Calculated properties

Task: estimate the LDA+U result for TiHfO4 (Pmc2_1, #26).
Answer: theoretical bandgap 3.08 eV
In the lab, TiHfO4 (orthorhombic, Pbcn) shows an optical gap of 3.42 eV (nanostructure, nanocrystalline sputtered film, allowed indirect transition, optical transmission).

Q: What does DFT-PBEsol give for the (110) surface of zinc-blende CuCl (F-43m) (13.1 Å film) (remark: doubtful: the cells may differ in a second way, such as a distortion that only some of them made, so their differences needn't come from the stated change)?
A: The VBM depth below vacuum is 5.28 eV.

Q: What does DFT (LDA) give for Se on the P site (SeP) in InP (Imm2, #44) (doped at 1 in 16, biaxially strained by -1.2% in the (110) plane)?
A: The theoretical energy of the lowest unoccupied state relative to the highest occupied state is 0.000 eV.

Task: estimate the rev-vdW-DF2 result for the (100) surface of In3Al2As2Sb3 (Imm2) (8.9 Å film).
Answer: VBM depth below vacuum 4.75 eV

Q: What does PBE+D3(BJ) give for Sb substituting for Cd in CdCl2 (R-3m) (8.33% Sb)?
A: The total magnetization of the cell is 1 Bohr magnetons and the largest local magnetic moment (spin contribution) is 0.365 Bohr magnetons.

Task: estimate the DFT-r2SCAN result for the (001) surface plane of clausthalite (PbSe) (film thickness 15.3 Å).
Answer: theoretical minimum direct band gap 0.938 eV
When bulk PbSe (rocksalt, Fm-3m) is measured, the smallest direct gap is 0.29 eV (300 K, direct).

Task: estimate the DFT (LDA) result for the (110) surface of FePtNi2 (Pmmm) (6.3 Å film) (remark: doubtful: it includes the strain energy of another functional's geometry).
Answer: γ_surf 2.27 J/m2

Q: What does DFT (LDA) give for Ni2GeSi (010) (Pmc2_1, #26) (film thickness 16.9 Å)?
A: The density of states N(E) averaged over approximately EF ± 0.2 eV is 0.427 states/eV per atom.

Q: What does HSE06@PBE give for AlBN2 (R3m, #160)?
A: The theoretical minimum direct band gap is 5.446 eV.

Task: estimate the PBE+D3(BJ) result for the (001) surface of BiSb (P2/m) (6.4 Å film) (remark: doubtful: the k-points may have missed a band edge, or a crossing of bands).
Answer: theoretical minimum direct band gap 0.248 eV

Q: What does DFT (LDA) give for ZnMg4O5 (010) (Immm, #71) (film thickness 8.4 Å) (remark: doubtful: it includes the strain energy of another functional's geometry)?
A: The γ_surf is 1.31 J/m2.

Task: estimate the SCAN result for Ta on the Mo site (TaMo) in MoNa2O4 (Fd-3m, #227) (1/8 substitution) (remark: doubtful: it includes the strain energy of another functional's geometry).
Answer: substitutional energy 0.59 eV

Task: estimate the optB88-vdW result for Sb on the Sn site (SbSn) (site 2 of 2) in Sn2TiHfS8 (P1, #1) (1/4 substitution).
Answer: density of states N(E) averaged over approximately EF ± 0.4 eV 0.174 states/eV per atom

Task: estimate the LAK result for a neutral vacant K site (VK) in parascandolaite (MgKF3) (supercell of 40 atoms).
Answer: total magnetization of the cell 1 Bohr magnetons and largest local magnetic moment (spin contribution) 0.042 Bohr magnetons

Task: estimate the DFT-r2SCAN result for alpha-PdBi2 (010) (film thickness 8.7 Å) (remark: doubtful: it includes the strain energy of another functional's geometry).
Answer: γ_surf 0.64 J/m2

Task: estimate the DFT-PBE result for beta-AlPt.
Answer: density of states N(E) averaged over approximately EF ± 0.2 eV 0.341 states/eV per atom